First-principles data

According to r2SCAN on r2SCAN+rVV10 geometries, a slab model of the antipolar orthorhombic Pbca Hf0.5Zr0.5O2 (010) surface (free-standing, 6 cation layers) (hkl relative to a 10.0 Å × 5.2 Å × 5.1 Å cell, alternating Hf and Zr cation planes, each surface covered with 2 HF per 51 Å² cell) (remark: not checked against measurements; sensitive to the arrangement of H) has an abs. face-to-face vacuum-level offset of 0.08 eV. According to LDA on r2SCAN+rVV10 geometries, a freestanding (112)-oriented tetragonal HfO2 (P42/nmc) thin film with a thickness of 8 cation layers (Miller indices referred to a 3.6 × 3.6 × 5.2 Å cell, 1 NH3 adsorbed per 36 Å² surface cell on each side) (remark: not checked against measurements; it may have no barrier to the lower form; sensitive to the arrangement of H; only metastable) has an abs. face-to-face vacuum-level offset of 0.09 eV.